## Pd3Ag3Sn2 (Pmm2)
MACE-MPA-0 (machine-learned potential) results
frequency of the lowest Γ-point optical mode (negative values denote imaginary frequencies): 49.05 cm⁻¹

## 4H-SiC, [1-100] axis strained uniaxially by +1.6%
DFT-PBEsol results
harmonic mean of the directional hole effective masses: 0.727 m_0
strain-induced change in total energy: 3.483 meV per atom
axial stress under uniaxial loading (tensile positive): 7.302 GPa
experiment: unstrained SiC (4H, P63mc): hole mass 1 m_e (density-of-states)

## Ca2FeMoSb4 (P-4m2), at 6 GPa
revPBE results
total magnetic moment per atom: 0.32 Bohr magnetons per atom

## Ga2BAs3 (P3m1), +3.6% (10-10) biaxial strain, out-of-plane dimension fixed
DFT-PBE results
strain-induced change in total energy: 28.02 meV per atom
average in-plane stress (tensile positive): 5.650 GPa